Computed values

compound; space group; case; functional; remark; nitrogen-14 hyperfine interaction tensor eigenvalue closest to zero [MHz]; nitrogen-14 hyperfine interaction tensor eigenvalue with the middle absolute value [MHz]; principal ¹⁴N hyperfine coupling constant of largest magnitude [MHz]; core-polarization correction to the ¹⁴N Fermi-contact hyperfine coupling [MHz]
hexagonal BN; -; silicon–aluminum defect pair (Si_B–Al_B), at the measured lattice, charge 0, spin 1/2, about C1 symmetry, nucleus: N with 2 B at 1.43 to 1.44 Å and 1 Si at 1.71 Å, 1.71 Å from the atom with the most spin; hybrid DFT (HSE06); -; 15.4; 15.6; 24.1; -2.29
wurtzite AlN; -; zirconium–calcium defect pair (Zr_Al–Ca_Al), charge -1, spin 1/2, about Cs symmetry, nucleus: N with 3 Al at 1.88 Å and 1 Zr at 2.15 Å, 2.15 Å from the atom with the most spin; hybrid DFT (HSE06); -; 2.33; -3.20; -3.32; -1.03
beta-Si3N4; P63/m; Pd on Si's site, charge 0, spin 1, about C1 symmetry, nucleus: N with 2 Si at 1.68 to 1.69 Å and 1 Pd at 2.05 Å, 2.05 Å from the atom with the most spin; hybrid DFT (HSE06); the ground state is unsure; 13.7; 16.0; 35.3; -7.50
sinoite (Si2N2O); -; oxygen–nitrogen defect pair (O_N–N_O), charge +1, spin 1/2, about C1 symmetry, nucleus: N with 2 Si at 1.66 to 1.70 Å, part of the defect and with the most spin; hybrid DFT (HSE06); -; -9.22; -10.8; 102; -37.2